the gas-phase oxidative addition Rh(hfac)(CO) + NH3 → RhH(hfac)(NH2)(CO), hfac: hexafluoroacetylacetonate / ωB97M-V//ωB97X-D3(BJ) (remark: this method missed its lab check on transition metals' reaction enthalpies) / reaction enthalpy at 298 K: -31.4 kJ/mol / Gibbs energy of reaction at 100 °C and 1 bar: 26.5 kJ/mol / Gibbs energy of reaction at 200 °C and 1 bar: 42.1 kJ/mol / Gibbs energy of reaction at 300 °C and 1 bar: 57.4 kJ/mol / Gibbs energy of reaction at 400 °C and 1 bar: 72.6 kJ/mol
a-InGaZnO (In:Ga:Zn = 4:2:3), O atom (bonded to 3 In and 1 Zn; 3.44 Å from the defect) at interstitial H (charge -1; as a hydroxyl; nearest metals Zn at 2.6 Å, In at 2.6 Å, In at 2.7 Å, Ga at 2.8 Å and Ga at 3.1 Å) / HSE06 on r2SCAN geometries (remark: such values missed their lab check; a learned potential made the glass; it may ionize in a larger cell; metals trap two of the electrons, and in HSE06 such forms are almost never as stable as charge +1) / quadrupole coupling C_Q of ¹⁷O: 4.25 MHz
intermetallic Al<sub>3</sub>Li (#221), Li-on-Al antisite defect (Li<sub>Al</sub>) / r2SCAN + defect scattering theory (remark: not checked against measurements) / residual resistivity in the dilute limit: 3.09 μΩ cm per at.%
an isolated pair of neutral Y and Pt atoms, lowest electronic state found, positive if the Pt end is positive / scalar-relativistic r2SCAN / dipole moment (0.35 Å apart): -1.74 D / dipole moment (0.4 Å apart): -4.78 D / dipole moment (0.45 Å apart): -1.94 D / dipole moment (0.5 Å apart): -0.62 D / dipole moment (0.6 Å apart): -4.10 D / dipole moment (0.7 Å apart): -5.29 D
reactant complex of the gas-phase reaction Si(CH3)3(OCH3) + Si(O)(OSiH3)2 → Si(CH3)3(OSi(OCH3)(OSiH3)2), singlet; second reactant: a molecular model of a silanone, which is an Si=O; surface modeled: silica / ωB97X-D3(BJ) / entropy at 298 K and 1 bar relative to the separated reactants: -193.7 J/(mol K) / total Hirshfeld charge on the first reactant's atoms: 0.37 e
clean Cu(100) surface, inhibitor layer of (dimethylamino)trimethylsilane (bound by SiMe3(NMe2) → SiC5H14N* + ½ H2), simulation cell cross-section 1.01 nm² / r2SCAN+rVV10 (remark: this method missed its lab check on layers' densities and losses) / reaction energy per added molecule (from 0 to 1 per nm²): -0.57 eV
gaseous YCl3(NHMe2), name: trichloro(dimethylamine)yttrium / ωB97M-V//ωB97X-D3(BJ) (remark: not checked against measurements) / vertical ionization energy: 10.90 eV / adiabatic ionization energy (the cation is in loosely held pieces): 9.31 eV / adiabatic electron affinity: 0.37 eV / anion vertical detachment energy: 1.16 eV
TS2 structure on the Ga–O cleavage pathway of Ga(OH)F(H<sub>2</sub>O)-OGa(OH)<sub>2</sub>(H<sub>2</sub>O) (a molecular model of Ga<sub>2</sub>O<sub>3</sub>) reacting with HF in water, 3 further explicit waters, etchant at 1 mol/L, a path on which the metal first binds the new group; at this point: Ga-O breaks / ωB97M-V/SMD//B3LYP-D4 / Ga-O Wiberg bond order (bond to the leaving group): 0.09 / intrinsic atomic orbital charge on the central Ga: 1.42 e / intrinsic atomic orbital charge on the leaving O: -0.85 e
initially unpassivated molybdenum (100) surface with chlorine adsorbed to an areal density of 7.6 atoms/nm², 0.79 nm^2 surface supercell / r2SCAN+rVV10 (remark: r2SCAN+rVV10's magnetism here may be an artefact) / number of broken back bonds in the cell: 0.0
an isolated pair of neutral Ga and As atoms, lowest electronic state found, relative to the separate atoms / scalar-relativistic Hartree-Fock (remark: not checked against measurements) / interaction energy (1.2 Å apart): 42.89 eV / interaction energy (1.3 Å apart): 28.16 eV / interaction energy (1.4 Å apart): 18.60 eV / interaction energy (1.5 Å apart): 12.25 eV / interaction energy (1.6 Å apart): 8.033 eV / interaction energy (1.8 Å apart): 2.987 eV
CH<sub>3</sub>F* dissociation to CH<sub>3</sub>* + F* at the (0001) surface of ruthenium / optB88-vdW//rev-vdW-DF2 (remark: not checked against measurements) / reaction energy (each species adsorbed separately): -1.12 eV
bulk solid AlF<sub>3</sub> (R-3c), etch reaction AlF3(s) + 2 Hdmae(g) → AlF(dmae)2(g) + 2 HF(g) (dmae = 2-dimethylaminoethoxide) / r2SCAN+rVV10 / overall reaction energy per atom removed: 2.35 eV
non-crystalline In-Ga oxide of metal composition In:Ga = 2:1, Ga atom (bonded to 5 O; 2.56 Å from the defect) at interstitial H (charge +1; as a hydroxyl; nearest metals Ga at 2.4 Å, In at 2.4 Å, Ga at 2.6 Å, Ga at 2.6 Å and In at 2.8 Å) / DFT-r2SCAN (remark: such values missed their lab check; a learned potential made the glass; includes a lasting rearrangement of the glass) / quadrupole coupling C_Q of ⁷¹Ga: -17.2 MHz / field-gradient asymmetry η: 0.87
a Si vacancy with added 2 H near the interface of SiO2 on Si(001) (model 3), 3.4 Å into the Si from interface 1 / DFT-r2SCAN (remark: one site in one model; one charge is only metastable; includes a wider rearrangement of the stack; the same calculation in HSE06 missed its lab check) / transition level above valence band of Si (+1/0): -0.36 eV
an As dangling bond (backed by one As, one Ga and one In) with added Cl near the interface of Al2O3 on As-terminated In0.5Ga0.5As(001), 0.9 Å into the In0.5Ga0.5As from interface 1, the upper As-terminated (001) face of In0.5Ga0.5As against Al2O3 / DFT-HSE06 (remark: one site in one model; a lower structure may be missing; the passivant doesn't stay bonded at the defect; the defect moves or rebonds away from this site; this method missed its lab check) / transition level above valence band of In0.5Ga0.5As (-1/-2): 0.34 eV
first intermediate along the pathway for aqueous Si–O cleavage by H<sub>3</sub>PO<sub>4</sub> in SiO<sub>2</sub> modeled as the Si(OSiH<sub>3</sub>)(OH)F-OSiH<sub>3</sub> cluster, 3 further explicit waters, etchant at 1 mol/L, associative path; at this point: adduct / ωB97M-V/SMD//B3LYP-D4 / Si-O Wiberg bond order (bond to the leaving group): 0.65 / intrinsic atomic orbital charge on the central Si: 1.92 e / intrinsic atomic orbital charge on the leaving O: -1.00 e